DFT results

When the reaction O-Ta(NMe2)4* → O-Ta(NMe2)2(NMeCH2)* + HNMe2 (hydrogen transfer between ligands; following O-H* + Ta(NMe2)5 → O-Ta(NMe2)4* + HNMe2; the grafted Ta is bonded to one O of the surface) on OH-terminated α-cristobalite SiO$_2$(101) with 4.9 OH nm⁻² as single silanols (periodic cell with a 1.63 nm² cross section) is calculated with rev-vdW-DF2//r2SCAN+rVV10 (remark: not checked against measurements; a lower path may exist), the activation energy is 1.50 eV and the transition-state energy relative to the adsorbed products is 0.70 eV.